Computed values

HSE06-D3(BJ)//r2SCAN+rVV10 run on amorphous Al2O3 with 7.2 F per nm², etch step *AlF2 + HF(g) → *AlF2-F + H (on 1 O) (HF splitting its H-F bond), at a site with one Al that starts bonded to F at 1.65, F at 1.72, O at 1.79 and O at 1.82 Å, 1.11 nm² cell (remark: not checked against measurements; one patch of a glass that a learned potential made; one site of one small amorphous model; other bonds change too; the surface is metastable, as it has a lower form) finished: energy of the same dissociation from the separated reactants to its lowest product found, which may be bonded otherwise than in the equation = -1.94 eV